Calculated properties

Compound; Space group; Case; Theory; Result
Co3Rh2PtNi2; Cm; -; PBEsol+DMFT; "largest persistent d-electron local moment in the paramagnet 1.202 μB; largest instantaneous d-shell magnetic moment 1.777 μB; quasi-particle mass in units of the bare band mass 2.482"
NiRb3O2; P42/mnm, tetragonal; -; PBEsol+DMFT; "largest persistent d-electron local moment in the paramagnet 1.042 μB; largest instantaneous d-shell magnetic moment 1.196 μB"
Co2TiP2; I4/mmm, tetragonal; -; PBEsol+DMFT; "largest persistent d-electron local moment in the paramagnet 0.225 μB; largest instantaneous d-shell magnetic moment 1.637 μB; quasi-particle mass in units of the bare band mass 1.399"
Ni4Co5Ir; P3m1, trigonal; -; PBEsol+DMFT; "largest persistent d-electron local moment in the paramagnet 0.832 μB; largest instantaneous d-shell magnetic moment 1.632 μB; quasi-particle mass in units of the bare band mass 2.078"
Mo2N; I41/amd; -; PBEsol+DMFT; "largest persistent d-electron local moment in the paramagnet 0.096 μB; largest instantaneous d-shell magnetic moment 1.733 μB; quasi-particle mass in units of the bare band mass 1.145"
CoCaGe; P4/nmm, tetragonal; at 6 GPa; PBEsol+DMFT; "largest persistent d-electron local moment in the paramagnet 0.186 μB; largest instantaneous d-shell magnetic moment 1.387 μB; quasi-particle mass in units of the bare band mass 1.241"
FeHfAs; P-62m, hexagonal; on the lattice of NbFeAs; PBEsol+DMFT; "largest persistent d-electron local moment in the paramagnet 0.531 μB; largest instantaneous d-shell magnetic moment 1.787 μB; quasi-particle mass in units of the bare band mass 1.598"
RhSr2PbO5; Immm, orthorhombic; -; PBEsol+DMFT; "largest persistent d-electron local moment in the paramagnet 0.371 μB; largest instantaneous d-shell magnetic moment 1.358 μB; quasi-particle mass in units of the bare band mass 1.394"
Mn3FeNi4; I4/mmm; -; PBEsol+DMFT; "largest persistent d-electron local moment in the paramagnet 3.467 μB; largest instantaneous d-shell magnetic moment 3.637 μB"
Bi2NiGd; P4/nmm, tetragonal; -; PBEsol+DMFT; "largest persistent d-electron local moment in the paramagnet 0.080 μB; largest instantaneous d-shell magnetic moment 0.959 μB; quasi-particle mass in units of the bare band mass 1.202"
niobium disulfide (NbS2); R-3m, rhombohedral; +1.5% uniaxial strain along [1-100]; PBEsol+DMFT; "largest persistent d-electron local moment in the paramagnet 0.163 μB; largest instantaneous d-shell magnetic moment 1.675 μB; quasi-particle mass in units of the bare band mass 1.121"
AlMoCo7Ta3; P3m1, trigonal; -; PBEsol+DMFT; "largest persistent d-electron local moment in the paramagnet 0.303 μB; largest instantaneous d-shell magnetic moment 1.751 μB; quasi-particle mass in units of the bare band mass 1.387"